{"compound": "Al5GaP6", "space_group": "P31m", "system": "+0.8% equibiaxial strain in (0001)", "method": "GFN1-xTB (tight binding)", "volume [Å³/atom]": 21.9}
{"compound": "InAl5P6", "space_group": "Cm", "system": "ε_[010] = -1%, uniaxial", "method": "HSE06@PBE", "calculated smallest direct gap [eV]": 2.641}
{"compound": "TiGeSi2O8", "space_group": "Immm", "method": "rigid-ion Morse (force field)", "remark": "without LO-TO splitting", "highest zone-center phonon [cm-1]": 988}
{"compound": "simple cubic germanium", "method": "r²SCAN", "density of states within about 0.2 eV of the Fermi level [states/eV per atom]": 0.438}